We ran DFT (r2SCAN) on CsRbLi2HfSe4 (P2) (remark: without LO-TO splitting) and found that its top optical phonon is 395 cm-1.
We ran DFT (r2SCAN) on WIr2Ga (No. 123) (on the lattice of TaIr2Ga) and found that its resistivity from phonons at 300 K (in the basal plane) is 11.41 μΩ cm, its resistivity from phonons at 300 K (along c) is 6.817 μΩ cm, its electron-phonon coupling constant λ is 0.397 and its electrons' mean free path at 300 K is 23.13 nm.
We ran SevenNet-l3i5+D3(BJ) (machine-learned potential) on Ba2CaB2SeS5 (No. 8) and found that its shear modulus (Hill average) is 15.51 GPa, its Young's modulus (Hill average) is 41.42 GPa, its highest zone-centre vibration of the computed cell is 869.4 cm⁻¹, its energy of mixing from Ba2CaB2S6 and Ba2CaB2Se6 in the C2/m structure is -1.852 meV/atom, its Poisson's ratio (Hill average) is 0.335 and its longitudinal speed of sound in a polycrystal is 4.160 km/s.
When AuMg2GaO4 (No. 121) (on the lattice of AgMg2GaO4) is calculated with DFT (r2SCAN), the theoretical smallest direct gap is 0.898 eV.
We ran hybrid DFT (HSE06) on BaMg2As2O8 (No. 148) (at 3 GPa) and found that its theoretical smallest direct gap is 5.745 eV.
We ran DFT-PBEsol on ordered Mg0.25Zn0.75S (No. 156) and found that its volume is 20.0 Å³/atom.
When Au2Pt (No. 71) (on the lattice of Rh2Pt) is calculated with HISS (remark: without LO-TO splitting), the top optical phonon is 211 cm-1.
We ran PET-OMat-S (machine-learned potential) on LaCaAuAg (No. 216) and found that its shear modulus (Hill average) is 20.62 GPa, its Young's modulus (Hill average) is 54.62 GPa, its elastic constant C11 is 74.57 GPa, its elastic constant C12 is 40.57 GPa, its elastic constant C44 is 23.46 GPa and its Poisson's ratio (Hill average) is 0.325.
We ran PET-OMat-S (machine-learned potential) on CuSbTe (No. 31) and found that its energy of formation is 0.00 eV/atom.
When CsK2AsO4 (No. 121) (at 5 GPa) is calculated with DFT-PBEsol, the static permittivity is 8.7.
We ran hybrid DFT (HSE06) on Sc2ZnIn (No. 123) (+6.75% shear strain between [100] and [001]) (remark: without LO-TO splitting) and found that its top optical phonon is 231 cm-1.
When ordered Mg0.5Zn0.5O (No. 187) is calculated with r2SCAN+D3(BJ), the theoretical band gap is 1.79 eV. In the lab, Mg0.5Zn0.5O (alloy) shows a band gap of 4.5 eV (film, metastable solid solution).
When ordered Ca2Ta0.5Nb0.5N3 (No. 5) is calculated with hybrid DFT (HSE06), the theoretical band gap is 1.92 eV.
We ran hybrid DFT (HSE06) on RuPt (No. 123) (+3.6% shear strain between [100] and [001]) and found that its lowest optical phonon at the zone centre (negative if imaginary) is 152.6 cm⁻¹.
We ran DFT (LDA) on MgSn2WO6 (R3) (remark: doubtful: it includes the strain energy of another functional's geometry) and found that its energy of formation is -2.23 eV/atom.
We ran SevenNet-0+D3(BJ) (machine-learned potential) on LiAlS2O8 (No. 12) (remark: without LO-TO splitting) and found that its top optical phonon is 1263 cm-1.
When Ag2Zn3 (No. 164) is calculated with SOGGA, the density of states within about 0.2 eV of the Fermi level is 0.346 states/eV per atom.
We ran MS2 on V3B4 (Immm) and found that its density of states within about 0.2 eV of the Fermi level is 0.394 states/eV per atom.
We ran hybrid DFT (HSE06) on Na2YBiO4 (No. 10) and found that its theoretical smallest direct gap is 3.385 eV, its hole mass (harmonic mean over directions) is 0.986 m_e, its shear modulus (Hill average) is 47.33 GPa, its Young's modulus (Hill average) is 119.4 GPa, its Poisson's ratio (Hill average) is 0.261 and its longitudinal speed of sound in a polycrystal is 4.996 km/s.
When ScAgAlSn (No. 47) is calculated with DFT (r2SCAN), the density is 6.386 g/cm³, the mean distance to the nearest neighbour is 2.972 Å, the lattice constant a is 4.200 Å, the lattice constant b is 4.207 Å, the lattice constant c is 4.393 Å and the mean distance from the Al site to its 12 nearest neighbours is 3.017 Å.
We ran DFT (r2SCAN) on ordered CoPt4Zn0.5Cd0.5 (No. 139) (at 15 GPa) and found that its volume is 13.9 Å³/atom.
When β-Cu2HgI4 (No. 121) is calculated with DFT-PBEsol (remark: without LO-TO splitting), the top optical phonon is 150 cm-1.
When LaPdAsF (No. 129) is calculated with PET-MAD-S 1.6 (machine-learned potential) (remark: doubtful: it relaxed to a cell whose proportions differ from the given one's by over 8%), the volume is 18.1 Å³/atom.
When Ca2AuZn2 (No. 71) is calculated with vdW-DF-cx, the energy of formation is -0.45 eV/atom.
When Ti4C3N (No. 123) is calculated with DFT-PBEsol (remark: doubtful: two programs disagree under PBEsol), the elastic constant C11 is 534.2 GPa and the elastic constant C33 is 561.6 GPa.
We ran hybrid DFT (HSE06) on ordered Cu2CdSi0.5Ge0.5S4 (No. 6) and found that its energy of formation is -0.61 eV/atom.
We ran hybrid DFT (HSE06) on AgYScAl (No. 216) and found that its density of states within about 0.2 eV of the Fermi level is 0.486 states/eV per atom, its mean Fermi velocity is 4.305 10⁵ m/s, its shear modulus (Hill average) is 37.91 GPa, its Young's modulus (Hill average) is 97.17 GPa, its elastic constant C11 is 105.5 GPa and its elastic constant C12 is 58.43 GPa.
When ordered In0.4Al0.6N (No. 160) (+1% biaxial strain in the (0001) plane) is calculated with hybrid DFT (HSE06), the theoretical smallest direct gap is 2.134 eV.
We ran DD-r2SCANH on SrSbS2Cl (C2/m) and found that its theoretical band gap is 2.72 eV.
We ran SCAN on Ba2TlNbO6 (Fm-3m) (remark: doubtful) and found that its hole mass (harmonic mean over directions) is 0.656 m_e.
We ran HISS on TaGe (I41md) (on the lattice of TaP) and found that its theoretical band gap is 0.00 eV.
We ran WC on LiAg2Si (No. 225) (on the lattice of LiCu2Si) and found that its theoretical band gap is 0.00 eV.